DFT results

[PBE+D3(BJ)] HfZrTi2Se8 (space group P2/m), sheet, 2 layers: average nearest-neighbor distance ⟨dNN⟩ = 2.585 Å, z_max − z_min of the atomic positions = 9.215 Å, average spacing between adjacent layers = 5.997 Å
[r²SCAN] tetragonal TiNbRuAl₂ (110) surface (space group I4mm), 4.3 Å thick: average nearest-neighbor distance ⟨dNN⟩ = 2.566 Å, film thickness (nucleus to nucleus) = 2.688 Å, minimum atomic pair distance r_min = 2.447 Å
[rev-vdW-DF2] hexagonal BP (space group P6₃/mmc), atomically thin sheet, 3 monolayers: average nearest-neighbor distance ⟨dNN⟩ = 1.853 Å, z_max − z_min of the atomic positions = 7.157 Å, average spacing between adjacent layers = 3.577 Å
[PBE] orthorhombic GeSc₂SeTe₃ (100) surface (space group Imm2), 14.5 Å thick: average nearest-neighbor distance ⟨dNN⟩ = 2.730 Å, film thickness (nucleus to nucleus) = 12.36 Å, minimum atomic pair distance r_min = 2.563 Å
[PBEsol] trigonal Ta₂TiC₃ (101̄0) surface (space group P3̄m1), 5.4 Å thick: average nearest-neighbor distance ⟨dNN⟩ = 2.013 Å, film thickness (nucleus to nucleus) = 4.181 Å, minimum atomic pair distance r_min = 1.992 Å
[PBEsol] monoclinic ordered CoSi₀.₂₅Ge₀.₇₅ (010) surface (space group Cm), 3.6 Å thick: average nearest-neighbor distance ⟨dNN⟩ = 2.258 Å, film thickness (nucleus to nucleus) = 3.466 Å, minimum atomic pair distance r_min = 2.191 Å
[LDA] cubic VMn (110) surface (space group Pm3̄m), 4.0 Å thick (remark: doubtful): average nearest-neighbor distance ⟨dNN⟩ = 2.279 Å, film thickness (nucleus to nucleus) = 1.911 Å, minimum atomic pair distance r_min = 2.279 Å
[PBE+D3(BJ)] 3R-MoS₂ (space group R3m), atomically thin sheet, 2 monolayers: average nearest-neighbor distance ⟨dNN⟩ = 2.401 Å, z_max − z_min of the atomic positions = 9.158 Å, average spacing between adjacent layers = 6.024 Å
[LDA] tetragonal ordered Sc₀.₅In₀.₅N (110) surface (space group P4/mmm), 6.8 Å thick: average nearest-neighbor distance ⟨dNN⟩ = 2.211 Å, film thickness (nucleus to nucleus) = 4.583 Å, minimum atomic pair distance r_min = 2.159 Å
[r²SCAN] NiSb2 (space group Pnnm), (010) surface, 12.5 Å film: average nearest-neighbor distance ⟨dNN⟩ = 2.508 Å, film thickness (nucleus to nucleus) = 11.28 Å, minimum atomic pair distance r_min = 2.465 Å
[PBEsol] hexagonal CaHgSb (101̄0) surface (space group P6̄2m), 20.7 Å thick: average nearest-neighbor distance ⟨dNN⟩ = 3.032 Å, film thickness (nucleus to nucleus) = 18.68 Å, minimum atomic pair distance r_min = 2.876 Å
[PBE] anti-ThCr2Si2-type La₂BiO₂ (100) surface, 6.1 Å thick: average nearest-neighbor distance ⟨dNN⟩ = 2.475 Å, film thickness (nucleus to nucleus) = 4.109 Å, minimum atomic pair distance r_min = 2.259 Å
[PBEsol] orthorhombic Ag₂SnTe₃ (100) surface (space group Imm2), 4.6 Å thick: average nearest-neighbor distance ⟨dNN⟩ = 2.682 Å, film thickness (nucleus to nucleus) = 2.979 Å, minimum atomic pair distance r_min = 2.681 Å
[PBEsol] monoclinic ordered Hf₀.₈Zr₀.₂C (100) surface (space group C2/m), 14.1 Å thick: average nearest-neighbor distance ⟨dNN⟩ = 2.217 Å, film thickness (nucleus to nucleus) = 12.83 Å, minimum atomic pair distance r_min = 2.117 Å
[PBE] tetragonal ordered Sn₀.₅Ge₁.₅Pb (100) surface (space group I4̄m2), 9.0 Å thick: average nearest-neighbor distance ⟨dNN⟩ = 2.751 Å, film thickness (nucleus to nucleus) = 7.672 Å, minimum atomic pair distance r_min = 2.675 Å
[PBE+D3(BJ)] orthorhombic SrZrTe₆ (space group Amm2), atomically thin sheet, 2 monolayers: average nearest-neighbor distance ⟨dNN⟩ = 3.065 Å, z_max − z_min of the atomic positions = 21.84 Å, average spacing between adjacent layers = 12.65 Å
[PBE] trigonal GeSiCSn (112̄0) surface (space group P3m1), 3.7 Å thick: average nearest-neighbor distance ⟨dNN⟩ = 2.006 Å, film thickness (nucleus to nucleus) = 2.936 Å, minimum atomic pair distance r_min = 1.776 Å
[r²SCAN] orthorhombic Ga₅NP₃As (100) surface (space group Imm2), 3.8 Å thick: average nearest-neighbor distance ⟨dNN⟩ = 2.176 Å, film thickness (nucleus to nucleus) = 6.126 Å, minimum atomic pair distance r_min = 1.843 Å
[PBE+D3(BJ)] MnBiInTe4 (space group R3m), sheet, 2 layers: average nearest-neighbor distance ⟨dNN⟩ = 2.909 Å, z_max − z_min of the atomic positions = 24.06 Å, average spacing between adjacent layers = 13.40 Å
[PBEsol] trigonal CdSnP₂ (112̄0) surface (space group P3m1), 4.2 Å thick: average nearest-neighbor distance ⟨dNN⟩ = 2.440 Å, film thickness (nucleus to nucleus) = 2.912 Å, minimum atomic pair distance r_min = 2.415 Å
[PBE] MnP-type PdGe (space group Pnma), (010) surface, 3.6 Å film: average nearest-neighbor distance ⟨dNN⟩ = 2.539 Å, film thickness (nucleus to nucleus) = 2.695 Å, minimum atomic pair distance r_min = 2.539 Å
[PBEsol] HfTaC2 (space group R-3m), (10-10) surface, 3.7 Å film: average nearest-neighbor distance ⟨dNN⟩ = 2.117 Å, film thickness (nucleus to nucleus) = 2.432 Å, minimum atomic pair distance r_min = 2.051 Å
[PBEsol] rhombohedral Na₃YCl₆ (112̄0) surface (space group R3̄), 3.5 Å thick: average nearest-neighbor distance ⟨dNN⟩ = 2.636 Å, film thickness (nucleus to nucleus) = 5.061 Å, minimum atomic pair distance r_min = 2.588 Å
[PBEsol] cubic MoCo₃ (111) surface (space group Pm3̄m), 4.1 Å thick: average nearest-neighbor distance ⟨dNN⟩ = 2.388 Å, film thickness (nucleus to nucleus) = 1.959 Å, minimum atomic pair distance r_min = 2.388 Å
[PBE] trigonal PdNiGe (112̄0) surface (space group P3m1), 4.1 Å thick: average nearest-neighbor distance ⟨dNN⟩ = 2.448 Å, film thickness (nucleus to nucleus) = 2.727 Å, minimum atomic pair distance r_min = 2.393 Å
[PBEsol] low cristobalite (SiO₂), (001) surface, 7.0 Å thick: average nearest-neighbor distance ⟨dNN⟩ = 1.594 Å, film thickness (nucleus to nucleus) = 6.104 Å, minimum atomic pair distance r_min = 1.529 Å
[PBEsol] orthorhombic ordered In₀.₅Ga₀.₅N (100) surface (space group Pmn2₁), 8.4 Å thick: average nearest-neighbor distance ⟨dNN⟩ = 1.955 Å, film thickness (nucleus to nucleus) = 7.042 Å, minimum atomic pair distance r_min = 1.837 Å
[PBE] trigonal Nb₂C (112̄0) surface (space group P3̄m1), 4.7 Å thick: average nearest-neighbor distance ⟨dNN⟩ = 2.100 Å, film thickness (nucleus to nucleus) = 2.976 Å, minimum atomic pair distance r_min = 2.068 Å
[PBEsol] BeFeNiSi (space group F-43m), (110) surface, 3.8 Å film (remark: doubtful): average nearest-neighbor distance ⟨dNN⟩ = 2.264 Å, film thickness (nucleus to nucleus) = 2.048 Å, minimum atomic pair distance r_min = 2.241 Å
[PBEsol] trigonal Au₅CuSn₆ (101̄0) surface (space group P3̄m1), 3.7 Å thick: average nearest-neighbor distance ⟨dNN⟩ = 2.686 Å, film thickness (nucleus to nucleus) = 2.184 Å, minimum atomic pair distance r_min = 2.602 Å
[PBEsol] CdIn (space group P4/nmm), (110) surface, 4.5 Å film: average nearest-neighbor distance ⟨dNN⟩ = 3.088 Å, film thickness (nucleus to nucleus) = 2.696 Å, minimum atomic pair distance r_min = 3.023 Å
[LDA] hexagonal HfWN₂ (112̄0) surface (space group P6̄m2), 8.7 Å thick: average nearest-neighbor distance ⟨dNN⟩ = 2.097 Å, film thickness (nucleus to nucleus) = 7.413 Å, minimum atomic pair distance r_min = 1.985 Å